Computed values

Formula	Case	Theory	Remark	Result
In + Te system (two neutral atoms in free space)	spin treatment: unrestricted, state: lowest found	scalar-relativistic r2SCAN	-	spin-squared expectation value ⟨S²⟩ at 0.8 Å 3.76; spin-squared expectation value ⟨S²⟩ at 0.9 Å 0.76; spin-squared expectation value ⟨S²⟩ at 1 Å 0.75; spin-squared expectation value ⟨S²⟩ at 1.1 Å 0.75; spin-squared expectation value ⟨S²⟩ at 1.2 Å 0.75; spin-squared expectation value ⟨S²⟩ at 1.3 Å 0.75
CH2NH2* fragmentation step giving CH2* + NH2* on an IrAl(110) slab with an Al/Ir mixed termination	-	harmonic transition-state theory on r2SCAN+rVV10//rev-vdW-DF2	the same calculation in rev-vdW-DF2 missed its lab check on barriers	decadic logarithm of the forward rate coefficient in s⁻¹ at 200 °C 2.4; decadic logarithm of the forward rate coefficient in s⁻¹ at 300 °C 4.3; decadic logarithm of the forward rate coefficient in s⁻¹ at 400 °C 5.6; common logarithm of the rate constant of the back reaction in s⁻¹ per site, at 300 °C and unit coverages 3.8
the reaction cyclo[CH(SiCl2)CHCHCHCH]* → (Cp)* + SiCl2* on Co/Si-terminated CoSi2(110)	-	harmonic transition-state theory on rev-vdW-DF2	this method missed its lab check on barriers; the saddle has no imaginary mode on a rigid slab	decadic logarithm of the forward rate coefficient in s⁻¹ at 200 °C 3.8; decadic logarithm of the forward rate coefficient in s⁻¹ at 300 °C 5.3; decadic logarithm of the forward rate coefficient in s⁻¹ at 400 °C 6.3; common logarithm of the rate constant of the back reaction in s⁻¹ per site, at 300 °C and unit coverages 7.7
the gas-phase dissociation BHCl → BH + Cl	-	PBE0-D3(BJ)//ωB97X-D3(BJ)	not checked against measurements	BDE at 0 K 4.78 eV
the reaction AlI2* → AlI* + I* on Al/Co-terminated CoAl(110)	-	RPBE//rev-vdW-DF2	this method puts whole depositions too far uphill; a bond is so stretched that an adsorbate may be little more than its pieces	surface reaction energy ΔE, each adsorbate in its own cell -0.21 eV
O_i near the a-SiO2/a-InGaZnO4 interface	InGaZnO4 (amorphous), 6.2 Å in from interface 2, first coordination shell 1 In + 1 O + 1 Zn at defect charge +2 vs. 2 Ga + 1 In + 1 Zn at -2	HISS	one site in one model; a metastable level in HSE06; includes a wider rearrangement of the stack; not converged with the cell's size; its depth differs with its charge; the same calculation in HSE06 missed its lab check	trap energy ET − EV for the -1/-2 transition, with respect to the a-InGaZnO4 valence band 1.82 eV
a free-standing (010) film of 6 cation layers cut from polar orthorhombic (Pca21) HfO2	polar axis c, with 2 NH3 taken up on each face per 26 Å² cell	HSE06 on r2SCAN+rVV10 geometries	this method missed its lab check; sensitive to the arrangement of H; the k-mesh can miss a band edge	average bulk-referenced IP of the two surfaces 6.00 eV
otherwise H-passivated Si(110) surface	reaction Si3H8(g) → Si2H5* + SiH3* (dissociative adsorption) at two top atoms that surface each other across a trough (bare Si and bare Si), 1.25 nm² supercell	HSE06-D3(BJ)//r2SCAN+rVV10	r2SCAN+rVV10 missed its lab check on barriers	surface reaction barrier from the adsorbed reactant, E_act 0.51 eV; ETS relative to separated reactants -0.11 eV; activation energy of the reverse reaction 2.71 eV; energetic span of the reaction path (largest rise from any state to a later one) 0.51 eV